a-Ge5Sb27Se68 by r2SCAN+rVV10 (remark: a learned potential made the glass; this method failed its lab check; its conductivities tend to be low) → Allen-Feldman thermal conductivity at 100 K 0.141 W/(m K), Allen-Feldman thermal conductivity at 150 K 0.149 W/(m K), Allen-Feldman thermal conductivity at 200 K 0.152 W/(m K), Allen-Feldman thermal conductivity at 250 K 0.154 W/(m K), Allen-Feldman thermal conductivity at 400 K 0.156 W/(m K), Allen-Feldman thermal conductivity at 500 K 0.156 W/(m K)
a-Zn0.52Ge0.28W0.2O1.68 by r2SCAN+rVV10 (remark: a learned potential made the glass; this method failed its lab check; its conductivities tend to be low) → Allen-Feldman thermal conductivity at 600 K 0.700 W/(m K)
a-Hf0.94Mg0.06O1.94 by r2SCAN+rVV10 (remark: a learned potential made the glass; this method failed its lab check; its conductivities tend to be low) → Allen-Feldman thermal conductivity at 100 K 0.411 W/(m K), Allen-Feldman thermal conductivity at 150 K 0.569 W/(m K), Allen-Feldman thermal conductivity at 200 K 0.689 W/(m K), Allen-Feldman thermal conductivity at 250 K 0.778 W/(m K), Allen-Feldman thermal conductivity at 400 K 0.920 W/(m K), Allen-Feldman thermal conductivity at 500 K 0.964 W/(m K)
amorphous GeTe4 by r2SCAN+rVV10 (remark: a learned potential made the glass; this method failed its lab check; its conductivities tend to be low) → Allen-Feldman thermal conductivity at 600 K 0.125 W/(m K)